Simulation summary

crystal, symmetry, functional, remark, energy relative to the Pbca structure [meV/atom]
TiO2, Pnma, revTPSS, doubtful: it includes the strain energy of another functional's geometry, 76.83
HfO2, Pca2_1, WC, doubtful: it includes the strain energy of another functional's geometry, 10.05
PdS2, P6_3/mmc, MACE-MPA-0 (machine-learned potential), doubtful: it includes the strain energy of another functional's geometry, 225.7